Compound  System  Functional  Remark  Isotropic ¹¹B hyperfine coupling constant [MHz]  A_dip(¹¹B) (A∥ = A_iso + 2A_dip) [MHz]
hexagonal BN  pair made of Be replacing B and a vacant N site (Be_{B}–Va_{N}), at the measured lattice, charge -1, spin 1/2, about C2v symmetry, nucleus: B with 2 N at 1.47 to 1.52 Å, with the most spin, mean of 2 alike  HSE06 hybrid DFT  in a test radical the isotropic part was over 25% off the all-electron value  13.1  17.0